DFT results

1. atomic F on the Cl-terminated Ge(111) surface, with every outermost Ge atom capped by one Cl, at an adsorbate coverage of 0.80 per square nanometre: r2SCAN+rVV10 (remark: the gap nearly closes, so it's sensitive to the cell and method) d_min(F_ads-Ge_surf) 1.80 angstrom